At the r2SCAN+rVV10 level, the reaction O-[C6H11]* + Hf(NMe2)4 → O-Hf(NMe2)3* + [C6H11]NMe2 (Hf(NMe2)4 = tetrakis(dimethylamido)hafnium) at a full inhibitor layer of 3-hexyne (bound by hexyne + H* → C6H11*; 2.5 per nm²), less one molecule per cell, on amorphous HfO2 with 6.7 OH per nm² (1.19 nm² cell) (remark: not checked against measurements; an unconfirmed saddle; one patch of a glass that a learned potential made) shows a saddle-point energy relative to the isolated reactants of 0.06 eV and a barrier height measured from the adsorbed state of 1.09 eV.
According to rev-vdW-DF2//r2SCAN+rVV10, the reaction Ru(tmm)(CO)3 → Ru(CO)3* + tmm* (Ru(tmm)(CO)3 = tricarbonyl(trimethylenemethane)ruthenium) at a full inhibitor layer of butylphosphonic acid (bound by BuPO3H2 → PC4H10O3* + ½ H2; 5.4 per nm²) on clean Cu(111) (supercell area of 1.48 nm²) (remark: not checked against measurements; a surface atom is drawn up, over an unknown barrier; from a constrained structure, not a true saddle; its electronic state is in doubt) has a saddle-point energy relative to the isolated reactants of 2.95 eV, a barrier height measured from the adsorbed state of 3.25 eV and a shift of the transition-state energy by the inhibitor, inhibited less uninhibited surface, each at its best site of 2.95 eV.
At the r2SCAN+rVV10 level, the reaction HfCp(NMe2)3 → Hf(C5H5)(NMe2)2* + NMe2* (HfCp(NMe2)3 = (cyclopentadienyl)tris(dimethylamido)hafnium) at a full inhibitor layer of trimethylamine (bound by NMe3 → C3H8N* + ½ H2; 3.2 per nm²) on clean Ru(0001) (supercell area of 1.57 nm²) (remark: not checked against measurements; from a constrained structure, not a true saddle; the inhibitors move aside, over an unknown barrier) shows a saddle-point energy relative to the isolated reactants of 1.87 eV, a barrier height measured from the adsorbed state of 2.75 eV and a shift of the transition-state energy by the inhibitor, inhibited less uninhibited surface, each at its best site of 4.36 eV.
According to r2SCAN+rVV10, the reaction O-H* + MoCp2H2 → O-MoH(C5H5)2* + H2 (MoCp2H2 = bis(cyclopentadienyl)dihydridomolybdenum) at a full inhibitor layer of bis(dimethylamino)dimethylsilane (bound by SiMe2(NMe2)2 + H* → SiC4H12N* + C2H7N; 2.1 per nm²) on a-SiO2 (4.1 OH/nm²) (supercell area of 1.45 nm²) (remark: not checked against measurements; a spectator ligand has slipped on or left its metal; an unconfirmed saddle; one patch of a glass that a learned potential made; the slab has a lower form) has a saddle-point energy relative to the isolated reactants of 2.26 eV, a barrier height measured from the adsorbed state of 3.06 eV and a shift of the transition-state energy by the inhibitor, inhibited less uninhibited surface, each at its best site of 2.06 eV.
At the rev-vdW-DF2//r2SCAN+rVV10 level, the reaction N-H* + MoCl5 → N-MoCl4* + HCl at a full inhibitor layer of pivalic acid (bound by tBuCOOH + NH2* → C5H9O2* + NH3; 3.4 per nm²) on amorphous Si3N4 with surface densities of 4.3 NH2 and 4.3 NH per nm² (supercell area of 1.16 nm²) (remark: not checked against measurements; from a constrained structure, not a true saddle; its edge-sharing tetrahedra may be unusually reactive; one patch of a glass that a learned potential made; the slab has a lower form) shows a saddle-point energy relative to the isolated reactants of 5.25 eV, a barrier height measured from the adsorbed state of 5.74 eV and a shift of the transition-state energy by the inhibitor, inhibited less uninhibited surface, each at its best site of 6.09 eV.
At the HSE06-D3(BJ)//r2SCAN+rVV10 level, the reaction [C2H2N3]H* + MoCl5 → [C2H2N3]MoCl4* + HCl at a full inhibitor layer of 1,2,4-triazole (bound by triazole + OH* → C2H2N3* + H2O; 2.7 per nm²), less one molecule per cell, on a-Al2O3 (7.2 OH/nm²) (supercell area of 1.11 nm²) (remark: not checked against measurements; an unconfirmed saddle; one patch of a glass that a learned potential made; the slab has a lower form) shows a saddle-point energy relative to the isolated reactants of 1.41 eV and a barrier height measured from the adsorbed state of 3.30 eV.
According to rev-vdW-DF2//r2SCAN+rVV10, the reaction MoO2Cl2 → MoO2Cl* + Cl* at a full inhibitor layer of 3-hexyne (bound by hexyne → C6H9* + ½ H2; 3.3 per nm²), less one molecule per cell, on clean Mo(110) (supercell area of 1.54 nm²) (remark: not checked against measurements; an unconfirmed saddle) has a saddle-point energy relative to the isolated reactants of -3.62 eV and a barrier height measured from the adsorbed state of 0.47 eV.
At the r2SCAN+rVV10 level, the reaction Hf(NEtMe)4 → C12H31HfN4* + H* (by C-H scission; Hf(NEtMe)4 = tetrakis(ethylmethylamido)hafnium) at a full inhibitor layer of trimethoxy(propyl)silane (bound by Si(nPr)(OMe)3 → SiC5H13O2* + CH2O* + ½ H2; 2.0 per nm²) on bare W(110) (1.48 nm² cell) (remark: not checked against measurements; an unconfirmed saddle; the inhibitors move aside, over an unknown barrier) shows a saddle-point energy relative to the isolated reactants of 0.63 eV, a barrier height measured from the adsorbed state of 1.63 eV and a shift of the transition-state energy by the inhibitor, inhibited less uninhibited surface, each at its best site of 4.04 eV.